Computed values

Formula, Space group, Theory, Volume per atom [Å³ per atom]
Hf2ZrPt3Ni3Zn3, "Imm2, No. 44", r2SCAN, 15.1
Pd7Au intermetallic, "Fm-3m, No. 225", PET-MAD-S 1.6 (machine-learned potential), 15.3